First-principles data

revPBE+D3(BJ) run on hexagonal LiCuS(11-20) surface (P6_3/mmc, hexagonal), 5.8 Å film finished: electron affinity = 3.10 eV